Computed values

electron-attachment-induced cleavage of vapor-phase IrF4 into neutral IrF3 and the atomic fluorine anion / B2GP-PLYP-D3(BJ)//ωB97X-D3(BJ) (remark: not checked against measurements) / thermodynamic threshold (T = 0 K): 0.45 eV
2×1-reconstructed clean Ge(001) surface at +1.5% biaxial in-plane strain, reaction SiH2Cl2(g) → SiH2Cl* + Cl* (dissociative adsorption; the two halves go to facing atoms of two dimer rows) at whichever two nearby dimer atoms give the lowest path (bare Ge and bare Ge), 2.64 nm² slab cell / RPBE//r²SCAN+rVV10 (remark: r2SCAN+rVV10 missed its lab check on barriers) / activation energy with respect to the adsorbed reactant: 0.06 eV / transition state energy with respect to the isolated reactants: 0.42 eV / reverse barrier: 0.83 eV / maximum uphill energy along the reaction pathway, from any state to any later one: 0.42 eV
Cu (Fm-3m), solute Ru on the (100) surface, unreconstructed, with the step along [011], on the vicinal (9 -1 1) surface with terraces 11.4 Å wide, one Ru per 7.6 Å of step, with Ru in place of a top-layer Cu atom in the terrace's middle / RPBE on rescaled PBEsol geometries (remark: relaxed with another moment than this method's) / atomic magnetic moment of ruthenium: 1.2 Bohr magnetons
Si(100)-2×1 saturated with one OH and one H per dimer (OH groups aligned on one side of the row), band of the Si-H stretch of SiH bonded to three Si (one mode per cell) at the reacting site after the step O-H* + HfCl4 → O-HfCl3* + HCl, lateral cell size 1.2 nm² / DFT-PBEsol (remark: the product may have lower forms) / wave number (harmonic): 2112 cm^-1
Li dopant on the Zn sublattice at the (11-20)-plane 180° domain wall in wurtzite ZnO, armchair IDB, q = -1, 1 defect per 116 Å² of wall, rigid planar wall motion / PBEsol on r²SCAN+rVV10 geometries (remark: not checked against measurements) / domain-wall propagation barrier in the absence of the defect, at equal wall area: 0.956 eV
anatase TiO2 (I41/amd), Fe on Ti's site, charge -1, spin 5/2, about D2d symmetry, nucleus: Ti with 6 O at 1.90 to 2.00 Å, 3.03 Å from the atom with the most spin, mean of 4 alike / DFT-HSE06 (remark: hardly checked against measurements for such a metal) / principal titanium-47 hyperfine parameter closest to zero: -0.11 MHz / intermediate-magnitude principal value of the ⁴⁷Ti hyperfine tensor: -0.20 MHz / ⁴⁷Ti principal hyperfine coupling constant (largest in magnitude): -0.66 MHz / core contribution to A_iso(⁴⁷Ti): 0.04 MHz
amorphous HfO2 film surface with an areal OH density of 6.7/nm², reaction [C4H10O3Si]H* + HfCp(NMe2)3 → [C4H10O3Si]Hf(C5H5)(NMe2)2* + HNMe2 (HfCp(NMe2)3 = (cyclopentadienyl)tris(dimethylamido)hafnium) at a full inhibitor layer of butyltrihydroxysilane (bound by Si(nBu)(OH)3 + OH* → SiC4H11O3* + H2O; 4.2 per nm²), less one molecule per cell,, lateral cell area: 1.19 nm² / HSE06-D3(BJ)//r²SCAN+rVV10 (remark: not checked against measurements; one patch of a glass that a learned potential made; the reference layer relaxed to a lower form) / ΔE, separated reactants → adsorbed products: -1.18 eV
SF4 adsorbate on the clean (0001) surface of cobalt, molecularly adsorbed at 1.19 per nm² / r²SCAN+rVV10 (remark: this method missed its lab check; at best metastable, as a reacted form is lower in r2SCAN+rVV10) / ΔE_ads (negative means binding): -0.97 eV
A-type La2O3, W in an interstitial position (W(i)), lowest-energy structure on the migration pathway / DFT-PBEsol (remark: not checked against measurements) / lowest diagonal component of the elastic dipole tensor in its principal axes, for charge state +2 and a Fermi level at the valence band edge (positive if it swells the crystal): 5.7 eV / median eigenvalue of P_ij for q = +2 and E_F = E_v (positive = lattice expansion): 7.1 eV / elastic dipole tensor, max. principal value (q = +2, E_F at VBM, > 0 for expansion): 7.1 eV
monoclinic ZrO2, Pb on the Zr site (Pb(Zr)) / DD-RSH-CAM (remark: this charge state isn't settled) / nearest-neighbour distance d_NN of Pb (neighbour: O), charge +2: 2.08 Å / Pb dopant offset from the lattice site at q = +2: 0.23 Å / nearest-neighbour distance d_NN of Pb (neighbour: O), charge 0: 2.10 Å / Pb dopant offset from the lattice site at q = 0: 0.04 Å / nearest-neighbour distance d_NN of Pb (neighbour: O), charge -2: 2.25 Å / Pb dopant offset from the lattice site at q = -2: 0.13 Å
non-resonant production of the Os⁺/S⁻ ion pair by electron impact on gaseous OsS / B2GP-PLYP-D3(BJ)//ωB97X-D3(BJ) (remark: not checked against measurements; includes a large, rough spin-orbit shift) / thermodynamic threshold (T = 0 K): 10.51 eV
process e⁻ + Sn(SiH3)2 → Sn(SiH3) + SiH3⁻ (dissociative attachment, gas phase) / B2GP-PLYP-D3(BJ)//ωB97X-D3(BJ) (remark: not checked against measurements) / thermodynamic threshold (T = 0 K): 0.99 eV
amorphous InGaZnO_x (In/Ga/Zn molar ratio 1/1/2), In atom (bonded to 4 O; to 5 O without the defect; 2.82 Å from the defect) at an O vacancy (charge +2; the missing O was bonded to 3 In and 1 Zn; nearest metals In at 2.1 Å, In at 2.2 Å, Zn at 2.4 Å, In at 2.8 Å and Zn at 3.5 Å) / HSE06 on r²SCAN geometries (remark: such values missed their lab check, which had only other elements; a learned potential made the glass; includes a lasting rearrangement of the glass) / QCC C_Q for In-115: -416 MHz
reaction CHCHC* → C2H2* + C* on Si-terminated C54-TiSi2(111) / harmonic transition-state theory on optB88-vdW//rev-vdW-DF2 (remark: the same calculation in rev-vdW-DF2 missed its lab check on barriers; the surface itself rearranges; the saddle has no imaginary mode on a rigid slab) / log10 of the backward rate constant in site⁻¹ s⁻¹ at 300 °C and unit coverages: 2.0
iridium telluride (IrTe2) (C2), after r2SCAN structural relaxation, unit cell with b < a < c / LAK + Boltzmann transport with a constant mean free path (remark: the same calculation in r2SCAN missed its lab check; without dispersion, so weakly bound layers or chains may lie too far apart; the mean Hall coefficient's sign depends on the scattering that is assumed; so anisotropic that a polycrystal's value can lie far from the mean) / 295 K ordinary Hall coeff. (low field, avg. over directions, − for electrons, + for holes): 5.30 ×10⁻¹⁰ m³/C
a single Sn adatom on bare θ-TaN(0001), ending in Ta / RPBE (remark: the same calculation in r2SCAN+rVV10 missed its lab check on barriers) / minimum activation energy for surface diffusion by hopping: 0.154 eV
D023 Al3Zr (I4/mmm), relaxed using the r2SCAN functional / HSE06 + Boltzmann transport with a constant mean free path (remark: the same calculation in r2SCAN missed its lab check; a component's sign depends on the scattering that is assumed) / ordinary Hall coefficient R_0 at 295 K in a weak field parallel to a (negative for electron-like carriers): -1.98 ×10⁻¹⁰ m³/C / ordinary weak-field Hall coefficient at 295 K with the field along the c axis (negative for electron-like carriers): 1.29 ×10⁻¹⁰ m³/C / 295 K ordinary Hall coeff. (low field, avg. over directions, − for electrons, + for holes): -0.889 ×10⁻¹⁰ m³/C
SiF3I adsorbed on Ni-terminated δ-Ni2Si(100) (axes b < a < c) / detailed balance with unit sticking on r²SCAN+rVV10//rev-vdW-DF2 (remark: the same calculation in rev-vdW-DF2 missed its lab check on binding energies) / log10 k_des (s⁻¹) at 200 °C: 6.7 / log10 k_des (s⁻¹) at 300 °C: 8.3 / log10 k_des (s⁻¹) at 400 °C: 9.4
LuNiSn intermetallic (Pnma), after r2SCAN structural relaxation, unit cell with b < a < c / LAK + Boltzmann transport with a constant relaxation time (remark: the same calculation in r2SCAN missed its lab check on Hall coefficients for a constant mean free path) / ordinary Hall coefficient R_0 at 295 K in a weak field parallel to a (negative for electron-like carriers): 6.64 ×10⁻¹⁰ m³/C / ordinary R_H at 295 K (H ∥ b, low-field limit, negative if electron-like): -0.017 ×10⁻¹⁰ m³/C / ordinary weak-field Hall coefficient at 295 K with the field along the c axis (negative for electron-like carriers): 3.04 ×10⁻¹⁰ m³/C / 295 K ordinary Hall coeff. (low field, avg. over directions, − for electrons, + for holes): 3.22 ×10⁻¹⁰ m³/C
a bilayer of WSSe (S-W-Se from the bottom) on MoSSe (S-Mo-Se from the bottom) midway between AbA BaB and AbA CbC stacking, sites lettered from the bottom, anions in capitals, strained to a common lattice / HSE06-D3(BJ) on r²SCAN+rVV10 geometries (remark: not checked against measurements) / electrostatic potential of the top vacuum region relative to the bottom one: 1495.5 mV
Rh (Fm-3m), freestanding (100) thin film (t = 0.76 nm), slab of 4 atomic layers, ordered O adlayer (6.9 atoms/nm²) on the top surface / PBEsol on rescaled r²SCAN geometries / density of states at the Fermi energy per conductor atom: 1.72 states/(eV atom)
alpha-quartz SiO2 (P3_221), Al on the Si site paired with H in an interstitial position (Al(Si)–H(i)), charge +1, spin 1/2, about C1 symmetry, nucleus: Si with 4 O at 1.59 to 1.67 Å, 1.67 Å from the atom with the most spin / r²SCAN on HSE06 geometries (remark: HSE06, which gave the structure, may spread the hole too far; the isotropic part lacks core polarization) / isotropic HFCC of ²⁹Si: 22.4 MHz / axial spin-dipolar term b of the ²⁹Si A-tensor (A∥ = a_iso + 2b): -0.24 MHz
electron-attachment-induced cleavage of vapor-phase CoH(CO) into neutral Co(CO) and the atomic hydrogen anion / CCSD(T)//ωB97X-D3(BJ) (remark: not checked against measurements) / thermodynamic threshold (T = 0 K): 2.24 eV
CCN(a) → CN(a) + C(a) on RuSi(110) (CsCl prototype, Ru/Si termination) / harmonic transition-state theory on RPBE//rev-vdW-DF2 / log10 of the forward rate constant in s⁻¹ at 200 °C: -2.4 / log10 of the forward rate constant in s⁻¹ at 300 °C: 0.2 / log10 of the forward rate constant in s⁻¹ at 400 °C: 2.1 / log10 of the backward rate constant in site⁻¹ s⁻¹ at 300 °C and unit coverages: 5.5
Si0.5Ge0.5(100)-(2×1), with one H on each dimer atom, etch step (*Ge)(*GeH)(*Si)SiF + HF(g) + H2O(g) → (*Ge)(*GeH)SiF2 + *SiH + H2O(g) (HF breaking the Si-Si back bond, with H2O as the proton's relay), at the Si that starts bonded to F at 1.61, Si at 2.36, Ge at 2.40 and Ge at 2.46 Å, whose 2.36 Å bond breaks, 1.22 nm² cell / transition-state theory on HSE06-D3(BJ)//r²SCAN+rVV10 with a ωB97M-V cluster correction (remark: r2SCAN+rVV10 missed its lab check on barriers; one random arrangement of the alloy) / common logarithm of the rate coefficient in s⁻¹ for crossing the barrier from the adsorbed state at 25 °C: -9.7 / common logarithm of the rate coefficient in s⁻¹ for crossing the barrier from the adsorbed state at 250 °C: -0.8 / common logarithm of the rate coefficient in s⁻¹ for crossing the barrier from the adsorbed state at 600 °C: 3.8
TiN(111)/orthorhombic Hf0.5Zr0.5O2/TiN(111) stack, model's only Zr atom bonded to four O and one Ti in the orthorhombic Hf0.5Zr0.5O2 in a stack / PBEsol on r²SCAN geometries (remark: atoms' shifts narrowly missed their lab check; one small model of the interface; the stack's own moments are left out; the shift's zero is unsure by a few tenths of an eV) / initial-state Zr 3d binding-energy shift (relative to the mean line 3 to 5.5 Å from the metal in the orthorhombic Hf0.5Zr0.5O2): -1.90 eV
amorphous InGaZnO_x (In/Ga/Zn molar ratio 1/3/2), In atom (neighbours O at 2.12, 2.12, 2.14, 2.15, 2.17 and 2.36 Å; nearest metal Zn at 3.13 Å), melt-quench model no. 2, without defects / DFT-r2SCAN (remark: not checked against measurements; a learned potential made the glass) / In 1s BE shift (initial state only) vs. mean In BE of the defect-free film: -0.45 eV
amorphous In-Ga-Zn oxide (In:Ga:Zn = 2:2:1), Ga atom (bonded to 5 O; 2.67 Å from the defect) at interstitial H (charge -1; as a hydroxyl; nearest metals Ga at 2.7 Å, Zn at 2.7 Å, In at 2.9 Å, In at 2.9 Å and In at 3.1 Å) / LAK on r²SCAN geometries (remark: such values missed their lab check; a learned potential made the glass; metals trap two of the electrons, and in HSE06 such forms are almost never as stable as charge +1) / gallium-71 quadrupolar coupling C_Q: 14.3 MHz
amorphous ternary oxide containing indium and gallium in a mole ratio of 3 to 1, O atom (bonded to 3 In at 2.08 to 2.24 Å), melt-quench model no. 1, without defects / HSE06 on r²SCAN geometries (remark: such values missed their lab check; a learned potential made the glass) / ¹⁷O QCC (C_Q): -4.14 MHz
vacancy-compensated Zn-doped Pca2₁ Hf0.5Zr0.5O2, Zn on 3.12% of cation sites and vacancies on 1.56% of O sites, (111) film, ε_xx = ε_yy = 0%, single SQS cell (Zr16Hf15ZnO63) / r²SCAN+rVV10 / theoretical density: 8.054 g cm⁻³ / effective polar vibrational mode frequency: 304 cm^-1
zero-bias MIM junction of FE Hf0.5Zr0.5O2(111) (Pca2_1) with Ru(0001) on both sides, 6 cation planes thick, ordered alloy, hcp Ru strained to fit the film, abrupt single-domain model, polarization counted from cubic fluorite, polarized from bottom to top, with one O vacancy just above cation plane 1 from the bottom (by its place in the cubic fluorite), on a site that is threefold in the bulk, one per 45 Å², neutral cell, planes counted from the interface that the polarization points away from / r²SCAN+rVV10 (remark: not checked against measurements) / cation ⟨q_Bader⟩ in cation layer 1: 2.48 e / cation ⟨q_Bader⟩ in cation layer 2: 2.67 e / cation ⟨q_Bader⟩ in cation layer 3: 2.67 e / cation ⟨q_Bader⟩ in cation layer 4: 2.67 e / cation ⟨q_Bader⟩ in cation layer 5: 2.67 e / cation ⟨q_Bader⟩ in cation layer 6: 2.51 e
bcc W(110) / 7 atomic planes of N-terminated rock-salt TiN(111) / bcc Mo(110) junction, from bottom to top, 10:9:10 cell coincidence, strain no more than 1.1%, close-packed rows aligned / LAK + Landauer transport (remark: the same calculation in r2SCAN missed its lab check on sharp joins of pure metals; an idealized interface) / resistance–area product (RA): 2.69 fΩ m² / average electron reflection coefficient, incident from the bottom W: 63.7 % / 1 − T̄ for electrons incident from the upper Mo (T̄ = mean transmission probability): 76.4 % / areal Landauer conductance: 0.2601 ×10¹⁵ S/m²